DFT results

We ran DFT (PBE) on HfSiC2 in #186 (+0.8% (0001) biaxial strain) and found that its strain along the (0001) plane normal is -0.415 %.
When CuZn2GaSe4 (copper zinc gallium selenide) in #160 (-1% (0001) biaxial strain) is calculated with r2SCAN meta-GGA, the strain along the (0001) plane normal is 0.702 %.